Calculated properties

| formula | space group | theory | shortest Cu–O distance [Å] | shortest Co–O distance [Å] | shortest Ga–O distance [Å] |
|---|---|---|---|---|---|
| GaCoCu2O4 | No. 164 | r2SCAN+U | 1.83 | 1.93 | 1.97 |